First-principles data

Within PBE0-D3(BJ)//ωB97X-D3(BJ), gas-phase abstraction from GeCl₂ by SiH₃ to form GeCl and SiH₃Cl (remark: the same calculation in ωB97M-V missed its lab check on activation energies; the saddle lies below the separated products) is found to have an enthalpy of the doublet transition state relative to the separated reactants at 298 K of -49.2 kJ mol⁻¹.
N(CH₃)₂* on Mo(110) (surface cell area 1.12 nm²) was studied in rev-vdW-DF2, where its work function Φ at 3.6 nm⁻² equals 3.21 eV, its mean Bader charge per adsorbate at 3.6 per nm² equals -0.57 e, its work function Φ at 4.5 nm⁻² equals 3.07 eV, its mean Bader charge per adsorbate at 4.5 per nm² equals -0.57 e, its work function Φ at 5.3 nm⁻² equals 3.00 eV and its mean Bader charge per adsorbate at 5.3 per nm² equals -0.55 e.
a single F-for-O substitution in an amorphous InGaZnO₄ model obtained by cooling at 270 K ps⁻¹ (on O site, pre-defect bond distances to Ga/In/In = 1.82/2.13/2.18 Å) was studied in hybrid DFT (HSE06) (remark: a learned potential made the glass; not checked against measurements; one site in one model), where its (1+/1−) defect level below the bottom of the conduction band equals -0.53 eV.
the clean MgO(100) surface with an adsorbed Mo_5 cluster (adsorbed without reacting with the surface) was studied in rev-vdW-DF2 (remark: the same calculation in r2SCAN+rVV10 missed its lab check; the program warned about an electronic state; the flat form isn't level), where its energy of the heaped or upright form less the flat-lying form equals -0.79 eV.
Within scalar-relativistic r2SCAN, an isolated system of one neutral calcium atom and one neutral krypton atom (lowest-lying state found, rV(r)/(Z_1Z_2) in atomic units) (remark: not checked against measurements) is found to have a screening function of the repulsive pair potential at 0.6 Å of 0.0433, a screening function of the repulsive pair potential at 0.7 Å of 0.0316, a screening function of the repulsive pair potential at 0.8 Å of 0.0238, a screening function of the repulsive pair potential at 0.9 Å of 0.0179, a screening function of the repulsive pair potential at 1 Å of 0.0134 and a screening function of the repulsive pair potential at 1.1 Å of 0.0101.
Within DFT (PBEsol), monoclinic (P21/c) ZrO2 with Sc on 3.12% of the cation sites and Nb on 3.12% of the cation sites (stress-free, one quasi-random Zr30ScNbO64 cell) (remark: not checked against measurements) is found to have an energy relative to the polar orthorhombic Pca2_1 phase of -53.4 meV per formula unit.
A N–Te defect pair (Nᵢ–Te_Si) in c-elemental silicon (q = +1, point group Cs) was studied in DFT (r2SCAN), where its average distance between the defect N and its 3 neighbouring Si atoms in a supercell of 64 lattice sites sampled at a single k-point equals 1.731 Å and its total spin magnetic moment equals 0 μB.
an isolated pair of neutral Al and Br atoms (lowest electronic state found, classical scattering by the repulsive part of the potential, by centre-of-mass energy) was studied in scalar-relativistic ωB97M-V (remark: not checked against measurements), where its momentum-transfer cross section at 100 eV equals 3.51 Å², its momentum-transfer cross section at 300 eV equals 1.97 Å², its momentum-transfer cross section at 1000 eV equals 0.977 Å² and its momentum-transfer cross section at 3000 eV equals 0.446 Å².
Within LAK on r2SCAN geometries, an O atom (bonded to 3 In and 1 Ga; 2.57 Å from the defect) at an O vacancy (charge +2; the missing O was bonded to 2 In and 2 Ga; nearest metals Ga at 2.0 Å, In at 2.4 Å, In at 3.0 Å, Ga at 3.1 Å and In at 3.3 Å) in a-InGaO (In:Ga = 1:5) (remark: such values missed their lab check; a learned potential made the glass; includes a lasting rearrangement of the glass; the sign means little, as η is near 1) is found to have an electric quadrupole coupling constant C_Q of the O-17 nucleus of -3.25 MHz.
Within r2SCAN+rVV10 with HSE06 band edges + a polaron self-interaction correction, Ge-site Al (Al_Ge) in cristobalite-like germanium(IV) selenide (space group I-42d, No. 122) (remark: may be too deep; this method missed its lab check) is found to have a (0/1−) defect level above the top of the valence band of 0.39 eV and a (0/1−) defect level below the bottom of the conduction band of 1.99 eV.
Au_2 cluster on the clean m-HfO₂(-111) surface (lowest-lying isomer found, unreacted with the support) was studied in rev-vdW-DF2 (remark: the same calculation in r2SCAN+rVV10 missed its lab check), where its energy released per atom when isolated adatoms aggregate into the cluster (positive if exothermic) equals 1.10 eV, its adatom detachment energy (one atom, final state an isolated adatom) equals 2.20 eV, its E/atom above the bulk metal equals 1.13 eV and its binding energy per atom relative to free atoms (positive = bound) equals 2.24 eV.
Within transition-state theory on r2SCAN-D4//PBE0-D3(BJ), the gas-phase reaction Bi(NEtMe)3 → Bi(NHMe)(NEtMe)2 + C2H4 (remark: not checked against measurements) is found to have a log10 of the high-pressure-limit rate constant in s⁻¹ at 200 °C of -12.9, a log10 of the high-pressure-limit rate constant in s⁻¹ at 300 °C of -8.3 and a log10 of the high-pressure-limit rate constant in s⁻¹ at 400 °C of -5.1.